SiO2(101) (α-cristobalite, 4.9 OCH3 nm⁻²), C atom (in C6H6N; bonded to H and 2 C; one of 5 alike) of reacted aniline (split into C7H9N (with CH3 from the slab, with no bond to the surface) and H (on O)), surface coverage 0.61 nm⁻²
functional: r2SCAN ΔSCF on r2SCAN+rVV10 geometries
remark: its lab check passed, but had no case like this; other products may be lower
C 1s core-level binding energy (CLBE, from the surface's pre-adsorption vacuum level, aligned to one measured peak): 289.08 eV